Crystal & Symmetry & System & Functional & Result \\
\hline
Cr3Si-type PtTi$_3$ & - & pressure: 1.5 GPa & r2SCAN & average DOS within approximately ±0.2 eV of the Fermi level 1.171 states/eV per atom \\
TlAgSe$_2$ & R$\bar{3}$m, No. 166 & +2.4% biaxial strain parallel to (11$\bar{2}$0), zero out-of-plane strain & PBEsol & average DOS within approximately ±0.2 eV of the Fermi level 0.688 states/eV per atom; ⟨v$_F$⟩ 5.199 10⁵ m/s; energy relative to the unstrained structure 11.02 meV/atom; mean in-plane stress σ$_∥$ (positive = tensile) 2.913 GPa \\
NiHg & Pm$\bar{3}$m, No. 221 & (001) in-plane biaxial strain of -2.25% & vdW-DF2 & average DOS within approximately ±0.2 eV of the Fermi level 0.707 states/eV per atom; ⟨v$_F$⟩ 4.786 10⁵ m/s; energy relative to the unstrained structure 0.999 meV/atom; mean in-plane stress σ$_∥$ (positive = tensile) -0.212 GPa \\
ordered Sr$_{0.5}$Ca$_{0.5}$AuSn & P$\bar{3}$m1, No. 164 & - & r2SCAN+D3(BJ)-ATM+SOC & average DOS within approximately ±0.2 eV of the Fermi level 0.283 states/eV per atom \\
IrCaB & P$\bar{6}$m2, No. 187 & - & rVV10 & average DOS within approximately ±0.2 eV of the Fermi level 0.365 states/eV per atom; ⟨v$_F$⟩ 5.399 10⁵ m/s \\
Al$_6$RhTi & P4/mmm, No. 123 & - & rMS-RPBEl & average DOS within approximately ±0.2 eV of the Fermi level 0.281 states/eV per atom \\
CuNb$_4$Sc & P4/mmm, No. 123 & with the lattice vectors of ScZr$_4$Cu & PBEsol & average DOS within approximately ±0.2 eV of the Fermi level 1.660 states/eV per atom; polarization-averaged intraband plasma energy 4.051 eV; free-carrier plasma energy in the ab plane 4.312 eV; Drude plasma energy ħω_p along the c axis 3.471 eV; ρ$_{0λ}$ averaged over transport directions 9.127 10⁻¹⁶ Ω m²; bulk resistivity × MFP, basal plane 7.836 10⁻¹⁶ Ω m² \\
ZnRh$_2$Ta & Pmmm, No. 47 & - & r2SCAN-L & average DOS within approximately ±0.2 eV of the Fermi level 0.534 states/eV per atom; ⟨v$_F$⟩ 4.546 10⁵ m/s \\
Ru$_2$LaP$_2$ & I4/mmm, No. 139 & - & PBEsol & average DOS within approximately ±0.2 eV of the Fermi level 0.502 states/eV per atom \\
La$_2$NCl & R$\bar{3}$m, No. 166 & - & AM05 & average DOS within approximately ±0.2 eV of the Fermi level 0.299 states/eV per atom; ⟨v$_F$⟩ 3.972 10⁵ m/s \\
ZnCuBa$_2$Ge$_2$ & P$\bar{6}$m2, No. 187 & - & optB88-vdW & average DOS within approximately ±0.2 eV of the Fermi level 0.530 states/eV per atom \\
Hf5AlN4 & I4/m & at 6 GPa & PBEsol & average DOS within approximately ±0.2 eV of the Fermi level 0.315 states/eV per atom \\
Ga$_2$Mn$_3$VC$_2$ & P3m1, No. 156 & - & r2SCAN & average DOS within approximately ±0.2 eV of the Fermi level 0.352 states/eV per atom; electron spin polarization in an energy window around E$_F$ -37.29 %; largest atomic spin magnetic moment 2.684 μ_B \\
ordered SrZnInAl$_{1.5}$Ga$_{0.5}$ & C2, No. 5 & - & r2SCAN & average DOS within approximately ±0.2 eV of the Fermi level 0.261 states/eV per atom \\
InPt$_2$Sc & P6$_3$/mmc, No. 194 & - & LDA & average DOS within approximately ±0.2 eV of the Fermi level 0.598 states/eV per atom \\
SbAlNP & P222$_1$, No. 17 & with the lattice vectors of GaAlNP & HSE06 & average DOS within approximately ±0.2 eV of the Fermi level 0.109 states/eV per atom \\